1. a Si vacancy near the interface of HfO2 on Si(001), 1.7 Å into the Si from interface 1, the upper (001) face of Si against HfO2, at a site bonded to 4 Si: hybrid DFT (HSE06) (remark: one site in one model; one charge is only metastable; the defect moves or rebonds away from this site; includes a wider rearrangement of the stack; not converged with the cell's size; this method missed its lab check) vertical charge transition level above the Si VBM (charge -1 → 0) 1.39 eV, reorganisation energy released in charge state 0 after vertical charge transition from -1 0.23 eV, ΔQ (0/-1) 2.6 amu^½ Å
2. a Si vacancy near the interface of Si4O5N2 on Si(001), 3.4 Å into the Si from interface 1, at a site bonded to 4 Si: hybrid DFT (HSE06) (remark: one site in one model; a nearby site is lower; a lower state of another sort isn't counted; a broken-symmetry spin state; this method missed its lab check) vertical charge transition level above the Si VBM (charge 0 → -1) 1.02 eV, reorganisation energy released in charge state -1 after vertical charge transition from 0 0.29 eV, vertical charge transition level above the Si VBM (charge -1 → 0) 0.46 eV, reorganisation energy released in charge state 0 after vertical charge transition from -1 0.27 eV, ΔQ (0/-1) 2.4 amu^½ Å